DFT results

We ran RPBE on substitutional Ti at the Al site of the Σ5 (310)[001] symmetric tilt grain boundary in CsCl-type RhAl (A = 0.84 nm² per solute) (remark: not checked against measurements) and found that its energy of the solute at its most stable segregation site minus that on a substitutional site in bulk RhAl is -0.32 eV.